First-principles data

rutile TiO₂ with 2 Ti replaced by Al and 1 oxygen vacancy in a supercell of 16 formula units, lowest arrangement found, (001) film at 0% biaxial strain, space group Fmm2, the ideal rutile cell's axes a ≤ b by r2SCAN+rVV10 (remark: this method missed its lab check; functionals disagree on whether it's polar; the cell is polar, so this may be a frozen ferroelectric's response; r2SCAN+rVV10 missed a lab check of how strain shifts anatase's soft mode; undoped rutile TiO2 comes out much too soft) -> soft-mode wavenumber along a 80 cm^-1, ω_soft (E ∥ b) 80 cm^-1, soft-mode frequency (E ∥ c) 34 cm^-1, ratio of the soft-mode dielectric strength to the ionic permittivity along a 0.47, fraction of the b-axis ionic permittivity due to the soft mode 0.47, Δε_soft/ε_ion along c 0.83
anatase-phase TiO₂ in which 1 Sr and 2 Ta replace Ti atoms in a cell of 16 formula units, lowest-energy config. found, stress σ = 0, s.g. C2, ideal anatase axes a ≤ b by DFT-PBEsol (remark: the same calculation in r2SCAN+rVV10 missed its lab check) -> soft-mode wavenumber along a 225 cm^-1, ω_soft (E ∥ b) 225 cm^-1, soft-mode frequency (E ∥ c) 224 cm^-1, ratio of the soft-mode dielectric strength to the ionic permittivity along a 0.20, fraction of the b-axis ionic permittivity due to the soft mode 0.20, Δε_soft/ε_ion along c 0.14
perovskite-phase CaHfO₃, biaxially strained (110) film, ε = 0%, space group P1̄, pseudo-cubic frame with a ≤ b by r2SCAN+rVV10 (remark: this method missed its lab check; r2SCAN+rVV10 missed a lab check of how strain shifts anatase's soft mode) -> soft-mode wavenumber along a 88 cm^-1, ω_soft (E ∥ b) 189 cm^-1, soft-mode frequency (E ∥ c) 189 cm^-1, ratio of the soft-mode dielectric strength to the ionic permittivity along a 0.31, fraction of the b-axis ionic permittivity due to the soft mode 0.22, Δε_soft/ε_ion along c 0.22
perovskite SrHfO3, stress-free, space group Pnma, pseudocubic axes a ≤ b ≤ c by r2SCAN+rVV10 (remark: this method missed its lab check) -> soft-mode wavenumber along a 132 cm^-1, ω_soft (E ∥ b) 135 cm^-1, soft-mode frequency (E ∥ c) 135 cm^-1, ratio of the soft-mode dielectric strength to the ionic permittivity along a 0.24, fraction of the b-axis ionic permittivity due to the soft mode 0.12, Δε_soft/ε_ion along c 0.12
(111) SrTiO₃/CaHfO₃ perovskite SL, 2 and 2 cation planes in turn, stress-free, space group R3, pseudocubic axes a ≤ b ≤ c by DFT-PBEsol (remark: the same calculation in r2SCAN+rVV10 missed its lab check; the cell is polar, so this may be a frozen ferroelectric's response; omits the quantum motion that keeps real SrTiO3 non-polar) -> soft-mode wavenumber along a 196 cm^-1, ω_soft (E ∥ b) 181 cm^-1, soft-mode frequency (E ∥ c) 196 cm^-1, ratio of the soft-mode dielectric strength to the ionic permittivity along a 0.13, fraction of the b-axis ionic permittivity due to the soft mode 0.12, Δε_soft/ε_ion along c 0.11
perovskite SrTiO3 with 1 Zn for Ti and 2 Ta for Ti in 4 formula units, lowest arrangement found, stress-free, space group P1, pseudocubic axes a ≤ b ≤ c by DFT-PBEsol (remark: the same calculation in r2SCAN+rVV10 missed its lab check; functionals disagree on whether it's polar; the cell is polar, so this may be a frozen ferroelectric's response; omits the quantum motion that keeps real SrTiO3 non-polar) -> soft-mode wavenumber along a 42 cm^-1, ω_soft (E ∥ b) 62 cm^-1, soft-mode frequency (E ∥ c) 42 cm^-1, ratio of the soft-mode dielectric strength to the ionic permittivity along a 0.79, fraction of the b-axis ionic permittivity due to the soft mode 0.32, Δε_soft/ε_ion along c 0.25
perovskite BaTiO3 with 2 Nb for Ti and 1 Ba vacancy in 8 formula units, lowest arrangement found, stress-free, space group Cm, pseudocubic axes a ≤ b ≤ c by DFT-PBEsol (remark: the same calculation in r2SCAN+rVV10 missed its lab check; the cell is polar, so this may be a frozen ferroelectric's response) -> soft-mode wavenumber along a 195 cm^-1, ω_soft (E ∥ b) 195 cm^-1, soft-mode frequency (E ∥ c) 95 cm^-1, ratio of the soft-mode dielectric strength to the ionic permittivity along a 0.08, fraction of the b-axis ionic permittivity due to the soft mode 0.08, Δε_soft/ε_ion along c 0.14
TiO₂:Al,H (rutile, 1 Al_Ti + 1 H_i in 8 f.u.), (101) film strained to lattice-match MoO₂, minimum-energy configuration among those sampled, P1 space group, ideal rutile coordinate system by DFT-PBEsol (remark: the same calculation in r2SCAN+rVV10 missed its lab check; for one orientation of the dopants; the cell is polar, so this may be a frozen ferroelectric's response; r2SCAN+rVV10 missed a lab check of how strain shifts anatase's soft mode; undoped rutile TiO2 comes out much too soft) -> soft-mode wavenumber along a 63 cm^-1, ω_soft (E ∥ b) 63 cm^-1, soft-mode frequency (E ∥ c) 63 cm^-1, ratio of the soft-mode dielectric strength to the ionic permittivity along a 0.28, fraction of the b-axis ionic permittivity due to the soft mode 0.26, Δε_soft/ε_ion along c 0.13
TiO₂ (anatase), film orientation: (112), biaxial strain: -2%, space group: C2/c, axes: ideal anatase cell with a ≤ b by r2SCAN+rVV10 (remark: this method missed its lab check; r2SCAN+rVV10 missed a lab check of how strain shifts anatase's soft mode) -> soft-mode wavenumber along a 240 cm^-1, ω_soft (E ∥ b) 240 cm^-1, soft-mode frequency (E ∥ c) 351 cm^-1, ratio of the soft-mode dielectric strength to the ionic permittivity along a 0.44, fraction of the b-axis ionic permittivity due to the soft mode 0.44, Δε_soft/ε_ion along c 0.96
rock-salt MgO, (111) film at -2% biaxial strain, space group R-3m, pseudocubic axes a ≤ b ≤ c by DFT (LDA) (remark: the same calculation in r2SCAN+rVV10 missed its lab check; r2SCAN+rVV10 missed a lab check of how strain shifts anatase's soft mode) -> soft-mode wavenumber along a 444 cm^-1, ω_soft (E ∥ b) 444 cm^-1, soft-mode frequency (E ∥ c) 444 cm^-1, ratio of the soft-mode dielectric strength to the ionic permittivity along a 0.67, fraction of the b-axis ionic permittivity due to the soft mode 0.67, Δε_soft/ε_ion along c 0.67
rutile TiO₂ with 2 Ti replaced by Y and 1 oxygen vacancy in a supercell of 8 formula units, (001) film held at +2% biaxial epitaxial strain, most favorable configuration found, Imm2 (No. 44), ideal rutile coordinate system with a ≤ b by r2SCAN+rVV10 (remark: this method missed its lab check; r2SCAN+rVV10 missed a lab check of how strain shifts anatase's soft mode; undoped rutile TiO2 comes out much too soft) -> soft-mode wavenumber along a 212 cm^-1, ω_soft (E ∥ b) 212 cm^-1, soft-mode frequency (E ∥ c) 135 cm^-1, ratio of the soft-mode dielectric strength to the ionic permittivity along a 0.54, fraction of the b-axis ionic permittivity due to the soft mode 0.54, Δε_soft/ε_ion along c 0.22
perovskite-phase SrTiO₃, (001) film clamped to the lattice of BaSnO3, space group Ima2, pseudocubic axes a ≤ b by r2SCAN+rVV10 (remark: this method missed its lab check; the cell is polar, so this may be a frozen ferroelectric's response; r2SCAN+rVV10 missed a lab check of how strain shifts anatase's soft mode; omits the quantum motion that keeps real SrTiO3 non-polar) -> soft-mode wavenumber along a 92 cm^-1, ω_soft (E ∥ b) 92 cm^-1, soft-mode frequency (E ∥ c) 146 cm^-1, ratio of the soft-mode dielectric strength to the ionic permittivity along a 0.23, fraction of the b-axis ionic permittivity due to the soft mode 0.23, Δε_soft/ε_ion along c 0.23